AlB7N8 (space group Cmm2) (uniaxial strain ε = -2% along [001]) was studied in GFN1-xTB (tight binding) (remark: doubtful: it relaxed to a cell whose proportions differ from the given one's by over 8%), where its atomic volume equals 10.1 Å3/atom.
Within DFT-PBEsol, O6Pb2SnZr (space group Amm2) (pressure: 9 GPa) is found to have an atomic volume of 13.3 Å3/atom.
Ge6PbSi4Sn (space group Pm) ((010)-plane biaxial strain: -4.5%) was studied in optB88-vdW, where its atomic volume equals 23.9 Å3/atom.
Within CHGNet 0.3.0+D3(BJ) (machine-learned potential), InB3P4 (space group P-43m) is found to have an atomic volume of 14.0 Å3/atom.
Within DFT-PBE, B4Hf3V (space group Pm) is found to have an atomic volume of 12.1 Å3/atom.
Zr2CoCu (space group Pm) was studied in EAM (force field) (remark: doubtful: it relaxed to a cell whose proportions differ from the given one's by over 8%), where its atomic volume equals 16.2 Å3/atom.
As5Ga3In3Sb (space group Cm) was studied in DFT-PBE, where its atomic volume equals 27.6 Å3/atom.
Within DFT-PBE, LiOsO3 (space group R-3c) (+3% biaxial strain in the (10-10) plane) is found to have an atomic volume of 10.4 Å3/atom.